Simulation summary

tetragonal cerium dicarbide (No. 139), ISPIN = 1 / r²SCAN / shear modulus G 31.8 GPa / E-modulus 86.9 GPa